Computed values

At the Stillinger-Weber (force field) level, ordered ZnS₀.₆Te₀.₄ (C2) (-1.5% uniaxial strain along [010]) (remark: without LO-TO splitting) shows a top zone-centre optical mode of 441 cm⁻¹.